Calculated properties

compound; space group; functional; magnetic moment [μB per atom]
Sn2Te3; R-3m; rev-vdW-DF2; 0.00
Ag2GeTe4Zn; I-4; HSE06+D3; 0.00
ordered Cd0.25Zn0.75Se; P-43m; r2SCAN+rVV10; 0.00
ethanedinitrile; Pbca; DFT (r2SCAN); 0.00